First-principles data

Within HSE06, Sb_Te in trigonal tellurium is found to have a (0/1-) acceptor level below the conduction band of 0.60 eV.
Within r2SCAN+rVV10 with HSE06 band edges, W on V's site in AgVO3·H2O (space group Pnma) (remark: further charges may be stable) is found to have a (1+/0) donor level below the conduction band of 0.89 eV.
Within r2SCAN + spin-orbit coupling, holes in NbNiTe5 (space group Cmcm) (remark: The undoped crystal's own electrons and holes change the coefficient by 10 μV/K or more up to 10²¹ per cm³ at 300 K, up to 10²¹ at 600 K and up to 10²¹ at 900 K, and the second set's often at heavier doping and lower temperature too. Those values, of which some even have their sign reversed, hang on the overlap, and on giving electrons and holes the same relaxation time. r2SCAN can close a real gap. HSE06 gives these bands no gap) is found to have a Seebeck coefficient S at T = 900 K and doping concentration 1e+18 cm⁻³ of -3 μV/K, a Seebeck coefficient S at T = 900 K and doping concentration 1e+19 cm⁻³ of -3 μV/K, a Seebeck coefficient S at T = 900 K and doping concentration 1e+20 cm⁻³ of -3 μV/K and a Seebeck coefficient S at T = 900 K and doping concentration 1e+21 cm⁻³ of -1 μV/K.
I-42d MgGeAs2(001) on F-43m InP(100) was studied in HSE06 (remark: not checked against measurements), where its Ev(film) - Ev(substrate) equals 0.20 eV and its Ec(film) - Ec(substrate) equals 0.34 eV.